Calculated properties

DFT (r2SCAN) gives the (100) surface of ErTiSi (space group P4/nmm) (ending in ErTiSi over ErTiSi) a surface energy of 1.73 J/m2.